Crystal & Space group & observed & Functional & mh* (harmonic average over directions) [m_e] \\
\hline
SnSe & P21/m & SnSe (orthorhombic, Pnma): hole mass 0.15 m_e (density-of-states) & rVV10 & 0.176 \\
HfTiS4 & P21 & - & r2SCAN meta-GGA & 0.426 \\